Simulation summary

We ran HSE06 on hP12-WB2 (P63/mmc) and found that its density of states within about 0.4 eV of the Fermi energy is 0.226 states/eV per atom.